Calculated properties

crystal  symmetry  functional  magnetic moment [μB per atom]
Pb2La15Ga2Al13O48  R3  r2SCANh  0.00